BaSrPb2Br8 (space group P-1, No. 2)
functional: r2SCAN+rVV10+SOC
remark: doubtful
average electron effective mass: 0.72 m0

Ti2MoAlC2 (space group P3m1, No. 156)
functional: PBEsol
remark: without LO-TO splitting
ω_max(Γ): 686 cm⁻¹

Cd3Zn3S2Se4 (space group Cm, No. 8)
functional: PBEsol
remark: doubtful
average high-frequency dielectric constant: 7.055
n_avg (long-wavelength limit, mean over directions): 2.656

Nb2WMoC4 (space group Cm, No. 8)
functional: PBEsol
cell volume per atom: 10.8 Å3/atom

AuPd (space group I4_1/amd, No. 141), on the lattice of PtPd
functional: PBEsol
density of electronic states g(E) within roughly 0.2 eV on either side of the Fermi level: 0.757 states/eV per atom
Drude ħω_p (rms average over x, y and z): 5.491 eV
Drude plasma frequency for light polarized in the basal plane: 5.576 eV
c-axis Drude plasma frequency: 5.316 eV
(ρλ)_avg over directions: 11.03 10⁻¹⁶ Ω m²
basal-plane ρλ: 11.40 10⁻¹⁶ Ω m²

NaLi3Be2TeS3 (space group Cm, No. 8)
functional: r2SCAN+rVV10
remark: doubtful: the cell and its end members may not have kept one structure
energy relative to the composition-weighted average of NaLi3Be2S4 and NaLi3Be2Te4 in their Cm forms: 21.20 meV per atom

Ba2IrO3 (space group Immm, No. 71)
functional: r2SCAN
lowest optical phonon frequency at Γ (imaginary shown as negative): 82.89 cm⁻¹

FrAu2CuSe2 (space group C2/m, No. 12), -2% uniaxial strain along [010]
functional: DSH
computed smallest direct gap: 3.389 eV

La2YScO6 (space group P1, No. 1)
functional: MACE-MPA-0 (machine-learned potential)
aggregate shear-wave velocity V_S: 3.053 km s⁻¹
θ_D from elastic constants: 404.8 K

Ag3NbSe3Te (space group R3m)
functional: WC
average electron effective mass: 1.17 m0

LiAg4F5 (space group I4/m, No. 87)
functional: PBEsol
remark: without LO-TO splitting
ω_max(Γ): 365 cm⁻¹

NbAlCo4 (space group F-43m)
functional: HSE06
remark: doubtful
lowest optical phonon frequency at Γ (imaginary shown as negative): 116.5 cm⁻¹

HgBe4SSe4 (space group R3m, No. 160)
functional: HSE06
lowest optical phonon frequency at Γ (imaginary shown as negative): 28.94 cm⁻¹

V4InC2Sb (space group P-6m2, No. 187)
functional: HSE06
density of electronic states g(E) within roughly 0.2 eV on either side of the Fermi level: 0.436 states/eV per atom

Cu2MgSiO4 (space group C2/m, No. 12)
functional: HSE06
remark: without LO-TO splitting
ω_max(Γ): 796 cm⁻¹

Ag2Cu2TiSe4 (space group I-42m, No. 121), on the lattice of Ag2Cu2TiS4
functional: r2SCAN
remark: without LO-TO splitting
ω_max(Γ): 364 cm⁻¹